{"formula": "Si: silicon with 1 As and 1 Sb added, and 3 Si removed, in charge state −1, structure 7a8b4c", "xc": "PBEsol", "energy difference ΔE with respect to the starting configuration [eV]": -0.48}
{"formula": "orthorhombic Ga1 La1 Zn1", "sg": "Pnma", "case": "(1 0 1) face", "xc": "RPBE", "remark": "on (101), nearest to Ga", "DFT-RPBE energy of side-by-side N2 dissociation products [eV]": -0.56}